Simulation summary

Within GGA-PBEsol, In2Ga2AlP5 (Imm2) is found to have a longitudinal speed of sound in a polycrystal of 5.670 km/s, a transverse speed of sound in a polycrystal of 3.179 km/s and an elastic Debye temperature of 375.1 K.